At the HSE06, without spin-orbit coupling level, BaTmCuS3 (space group Cmcm, no. 63) (light: sun, lifetime: 1, gap: HSE06, bands: semilocal) (remark: 4f levels left out) shows a calculated band-gap energy (Eg) in the PV cell of 2.08 eV. According to HSE06, with r2SCAN's spin-orbit correction, MgWN2 (space group P63/mmc, no. 194) (light: sun, lifetime: 1, gap: HSE06, bands: semilocal) has a calculated band-gap energy (Eg) in the PV cell of 1.55 eV.